Calculated properties

Calculations on a Cl atom (bonded to 4 Cu of the surface) of reacted SiHCl3 (split into Cl2HSi (on Cu) and Cl (on Cu)) on clean (100) surface of copper (at a coverage of 0.99/nm²) with r2SCAN ΔSCF on r2SCAN+rVV10 geometries (remark: its lab check passed, but had no case like this; other products may be lower) yield a binding energy of the Cl 2p3/2 photoemission line (zero at the Fermi level, calibrated using one measured line) of 198.62 eV.
Calculations on the reaction La-O + H2 → La-H + H-O of one molecule with one La-O bond in a-La2Si2O7 (one representative bond of length 2.53 Å between the attacked La (bound to 8 O) and the departing O (bound to 4 La, at 93°, 103° and 111° to the bond)) with r2SCAN on r2SCAN+rVV10 geometries (remark: not checked against measurements; a learned potential made the glass; other bonds change too; the search is unsure in glasses with a metal; counted from a lower form of the glass) yield an encounter complex energy relative to the infinitely separated molecule and glass of 0.62 eV.
Calculations on Mg on Si's site next to interstitial O in beta-Si3N4 (P63/m) (charge -1, spin 1/2, about Cs symmetry, nucleus: N with 2 Si at 1.64 to 1.65 Å and 1 Mg at 1.91 Å, 3.89 Å from the atom with the most spin) with r2SCAN on HSE06 geometries (remark: in a test radical the isotropic part was over 25% off the all-electron value) yield a ¹⁴N isotropic hyperfine coupling constant of 2.74 MHz and a nitrogen-14 anisotropic hyperfine parameter (A∥ − a)/2 of 0.95 MHz.
With rev-vdW-DF2//r2SCAN+rVV10, we obtain for the reaction O-Ti(OtBu)3* + H2O → O-Ti(OH)(OtBu)2* + tBuOH (co-reactant's ligand exchange; following O-H* + Ti(OtBu)4 → O-Ti(OtBu)3* + tBuOH; the grafted Ti is bonded to one O of the surface) on α-cristobalite SiO2(101) with 4.9 single silanols per nm² (1.63 nm² cell) (remark: r2SCAN+rVV10 missed its lab check on barriers; a higher saddle may lie on the way) a reaction barrier with respect to the adsorbed initial state of 0.59 eV, a ΔE_TS (vs. separated reactants) of -0.12 eV, a reverse activation energy relative to the adsorbed products of 0.16 eV and an effective barrier with desorption included (largest climb from any state to a later one along the reaction path) of 0.97 eV.
With HSE06 ΔSCF on r2SCAN+rVV10 geometries, we obtain for a C atom (in C10H24N3W; bonded to N and 3 C; C-N 1.50 Å, C-C 1.53 to 1.54 Å) of the adsorbed product of the step O-H* + W(NtBu)2(NMe2)2 → O-W(NtBu)2(NMe2)* + HNMe2 on hydroxylated (-111) surface of monoclinic HfO2 with 2.3 terminal and 2.3 bridging OH groups per nm² (at a coverage of 0.76/nm²) (remark: its lab check passed, but had no case like this; the product may have lower forms) a C 1s binding energy (referenced to the vacuum level of the adsorbate-free surface, calibrated to one measured line) of 290.67 eV.
Calculations on an O atom (neighbours Ga at 1.84 Å (which has 4 O), Zn at 2.02 Å (4 O), In at 2.18 Å (5 O), Zn at 2.20 Å (5 O)) in amorphous InGaZnO4 (cooled at 3 K/ps) (defect-free, quenched sample 5, 1 eV broadening, energy scale calibrated to ZnO's measured peak) with LAK with a full core hole on r2SCAN geometries (remark: such values missed their lab check; a learned potential made the glass) yield an O K-edge absorption onset at a cross section of 0.25 Mb of 531.90 eV, an O K-edge XAS centroid (528–548 eV) of 538.36 eV, a 1st peak energy in O K-XANES (of 2 peaks) of 535.7 eV and a photon energy of O K-edge absorption peak 2 of 2 of 540.2 eV.
Calculations on the reaction Hf(CH3)2* + 2 F* → Hf vacancy + HfF2(CH3)2(g) at a top Hf atom (originally bonded to 6 F) on (-111) surface of HfF4 (1.78 nm² supercell) with RPBE//r2SCAN+rVV10 (remark: not checked against measurements) yield an energy change on desorption of the etch product of 0.84 eV.
Calculations on the surface reaction SiF2I_ads → SiF2_ads + I_ads on CoSi2(110), Co/Si termination with RPBE//rev-vdW-DF2 yield an activation energy from the adsorbed reactant of 0.18 eV.
With r2SCAN+rVV10, we obtain for the reaction H(g) + Cl* → HCl(g) (abstraction by a radical) at a surface C atom on otherwise H-covered diamond(001)-2×1 (a neighbouring C bears H, 1.01 nm² cell) (remark: not checked against measurements) an E_ads of the unreacted molecule (negative = bound) of -0.09 eV, a reaction energy with both reactants and products at infinite separation of -0.69 eV, a pre-desorption reaction energy, from separated reactants to adsorbed products of -0.87 eV and a ΔE_des of the gaseous product of 0.18 eV.
With r2SCAN+rVV10, we obtain for a short-circuited NiSi2(110)/HfO2(001)/NiSi2(110) capacitor with a ferroelectric Pca2_1 film (8 cation planes thick, fluorite-type NiSi2 strained to fit the film, abrupt single-domain model, polarization counted from cubic fluorite, polarized from bottom to top, with one O moved from the film's outermost layer into the electrode at the top interface, one per 79 Å², neutral cell) (remark: not checked against measurements) a relaxed d_min(vac–Si) of 1.57 Å, a relaxed d_min(vac–O) of 1.96 Å, a relaxed d_min(vac–Ni) of 2.56 Å, a relaxed d_min(vac–Hf) of 1.87 Å, a shortest O–Si separation of the relocated O after relaxation of 1.67 Å and a shortest O–Ni separation of the relocated O after relaxation of 1.89 Å.
Calculations on an O vacancy near the interface of SiO2 on the polar faces of Al0.25Ga0.75N (5.9 Å into the amorphous SiO2 from interface 1, the metal face, (0001), of Al0.25Ga0.75N against SiO2, total charge 0, reaction: among the atoms of Si-Si + H2, a step that breaks H-H and forms Si-H and Si-H) with HISS (remark: one path at one site in one model; a more direct path may be much lower; may include a change elsewhere in the stack; not checked against measurements) yield an activation energy of the reverse reaction of 4.88 eV.
Calculations on diffusion of interstitial chlorine in RuO2 (P42/mnm) (resting state: Cl_O + kicked-out O) with PBEsol on rescaled r2SCAN geometries (remark: not checked against measurements; run without spin, though r2SCAN would give the crystal moments; an unconverged hop may be higher; reaching this path from the most stable site may cost more) yield a classical energy barrier to three-dimensional migration (no ZPE) of 0.69 eV and an E_m for 3D diffusion (incl. r2SCAN ZPE) of 0.69 eV.
With rev-vdW-DF2, we obtain for CH3O on the (110) surface of molybdenum precovered with 6.2 iodine atoms per nm² (supercell area of 1.12 nm²) an adsorbate net charge from Bader charge analysis of -0.62 e, an adsorbate-induced work function change of -0.19 eV and an ω_max of the adsorbate (harmonic) of 3014 cm^-1.
With r2SCAN-D4/SMD//B3LYP-D4, we obtain for Ga-P bond breaking by H3PO4(aq) in GaP modeled as a Ga(OH)2(H2O)-PH2 cluster (no extra explicit H2O, [etchant] = 1 M, pathway where the new group coordinates to the metal first) (remark: this method missed its lab check; includes the metal's uptake of water; the metal may hold too few waters) a G_rel of the reactant complex (RC) at 25 °C, with the infinitely separated reactants set to zero of -42.0 kJ mol⁻¹, a ΔG_TS1 referenced to the separate reactants (Ga–O bond making and H transfer, T = 25 °C) of -27.9 kJ mol⁻¹, a Gibbs free energy of the first intermediate (bond intact, new non-water ligand on the metal) relative to the separated reactants at 25 °C of -51.0 kJ mol⁻¹, a Gibbs free energy change from the isolated reactants to the second transition state (involving 3 H transfers) at 25 °C of -6.6 kJ mol⁻¹, a G(INT2) − G(separated reactants) at 25 °C (bond intact, new non-aqua ligand on the metal) of -38.6 kJ mol⁻¹ and a Gibbs free energy of the product complex relative to the separated reactants at 25 °C of -33.1 kJ mol⁻¹.
With PBEsol on r2SCAN+rVV10 geometries, we obtain for a free-standing (111) slab of polar orthorhombic (Pca21) HfO2 with 6 cation layers (P ∥ c, 1 × (OH⁻ at +P, H⁺ at −P), 2 Gd_Hf + 1 V_O per 45 Å² cell, dopants in the +P surface cation layer) (remark: not checked against measurements; includes a lasting rearrangement of the host; sensitive to the arrangement of H) an E_vac offset change vs. undoped film (P+ face minus P− face) of -0.90 eV.
Calculations on the gas-phase reaction Ta(N(CH3)2)5 + Si2H6 → TaH(N(CH3)2)4 + CH3N(CH3)SiH2SiH3 with ωB97X-D3(BJ) yield a 298 K reaction entropy at 1 bar of 50.9 J/(mol K) and a ZPE contribution to the enthalpy of reaction of -0.1 kJ mol⁻¹.
With HSE06, we obtain for the vacancy-lanthanum pair (Vac(O)–La(Zr)) in monoclinic ZrO2 (charge 0, spin 1/2, on the O site with 3 Zr at a mean 2.09 Å, about C1 symmetry, nucleus: Zr with 7 O at 2.04 to 2.29 Å, 3.46 Å from the atom with the most spin) a net spin within the atom's Voronoi cell of 0.005 electrons, a site-projected net spin of s character (PAW sphere) of 0.002 electrons and an atomic d spin population ρ_d (PAW sphere) of 0.003 electrons.
Calculations on the reaction AsH3(g) + Cl* → AsH2* + HCl(g) (exchange with a surface group; the molecule's H atom bonds to the surface group's Cl atom, and the rest of the molecule stays on the surface) at a surface Ga atom at the trench's edge on otherwise clean GaAs(001)-β2(2×4) (a neighbouring As bears H, 2.55 nm² cell) with transition-state theory on r2SCAN+rVV10 (remark: not checked against measurements) yield a base-10 logarithm of the per-site rate (s⁻¹, per free site) of barrier crossing from the gas at 1 Torr and 400 °C of -6.2, a base-10 logarithm of the per-site rate (s⁻¹, per free site) of barrier crossing from the gas at 1 Torr and 550 °C of -4.4, a base-10 logarithm of the per-site rate (s⁻¹, per free site) of barrier crossing from the gas at 1 Torr and 700 °C of -3.2, a log₁₀ of the first-order rate constant for reaction from the adsorbed state, in s⁻¹, at 400 °C of -1.0, a log₁₀ of the first-order rate constant for reaction from the adsorbed state, in s⁻¹, at 550 °C of 1.6 and a log₁₀ of the first-order rate constant for reaction from the adsorbed state, in s⁻¹, at 700 °C of 3.4.
Calculations on an O atom (neighbours In at 2.09 Å (which has 6 O), In at 2.12 Å (6 O), In at 2.16 Å (6 O), In at 2.26 Å (6 O)) in amorphous In2O3 (quenched sample no. 6, free of defects) with LAK ΔSCF on r2SCAN geometries (remark: not checked against measurements; a learned potential made the glass) yield an O 1s chemical shift in binding energy, referenced to the average of all O sites in the defect-free film of -0.10 eV.
Calculations on an O atom (bonded to 4 In; 3.19 Å from the defect) at an O vacancy (charge 0; the missing O was bonded to 3 In; nearest metals In at 1.7 Å, In at 1.8 Å, In at 2.1 Å, In at 3.5 Å and In at 3.8 Å) in amorphous In-Zn mixed oxide with a molar In-to-Zn ratio of 5:1 with r²SCAN (remark: not checked against measurements; a learned potential made the glass; it may ionize in a larger cell; with the core hole its sign may differ) yield an O 1s binding energy shift in the initial-state approximation, relative to the O mean in the pristine film of 0.30 eV and a defect-induced initial-state shift in the O 1s binding energy of the same atom of -0.18 eV.
Calculations on the elementary step N2* → 2 N* on the Al/Co-terminated (110) surface of CoAl bearing 5.5 preadsorbed Al(CH3) per nm² (supercell area of 0.91 nm²) with RPBE//rev-vdW-DF2 (remark: not checked against measurements) yield a reaction energy with each species adsorbed separately of 0.64 eV.
With rev-vdW-DF2, we obtain for an adlayer of hfac on Ir(100) (1.86 nm² cell, hfac: hexafluoroacetylacetonate) (remark: not checked against measurements) an average formation energy per adsorbate at a coverage of 0.5 nm⁻², relative to gas-phase H2O, CH4, HF and H2 of 7.82 eV, an average formation energy per adsorbate at a coverage of 1.1 nm⁻², relative to gas-phase H2O, CH4, HF and H2 of 7.79 eV, an average formation energy per adsorbate at a coverage of 1.6 nm⁻², relative to gas-phase H2O, CH4, HF and H2 of 7.78 eV, an average formation energy per adsorbate at a coverage of 2.1 nm⁻², relative to gas-phase H2O, CH4, HF and H2 of 8.00 eV and an average formation energy per adsorbate at a coverage of 2.7 nm⁻², relative to gas-phase H2O, CH4, HF and H2 of 8.40 eV.
Calculations on TiO2 (anatase, 16 f.u.) with Ti partially replaced by 1 Y and 1 Sb (lowest-energy configuration found, relaxed to zero stress, space group C2, parent anatase axes with a ≤ b, single domain at 0 K and constant strain) with r2SCAN+rVV10 with PBEsol's Born charges and ε∞ (remark: this method missed its lab check; the cell is polar, so this may be a frozen ferroelectric's response) yield a smallest principal component of the static permittivity tensor of 24.0, an intermediate principal static dielectric constant of 53.6 and a largest eigenvalue of the static dielectric tensor of 56.2.
With rev-vdW-DF2, we obtain for the band of the symmetric Al-O stretch of O bonded to three Al (mixed with the motion of the slab's own bonds; one mode per cell) at the reacting site after the step MoO2Cl2 → MoOCl2* + O* on bare Al(111) (1.1 nm² cell) (remark: the product may have lower forms) a mean bond length ⟨r⟩ of the stretching bonds of 1.841 Å.